Simulation summary

Compound; Symmetry; System; Method; Remark; Result
TaP (tantalum phosphide); I4_1md; Mn-for-Ta substitution, doped with 25% manganese; HSE06; doubtful: the moment doesn't fit the electron count, so bands are partly filled on this k-mesh; "calculated energy separation between the highest filled and lowest empty states 0.000 eV; total magnetic moment per cell 2.593 μB; maximum site-projected spin moment 3.853 μB"
ZrPtPdIn; F-43m; (110) surface, 6.9 Å film; mBEEF; -; density of states within about 0.2 eV of the Fermi energy 0.521 states/eV per atom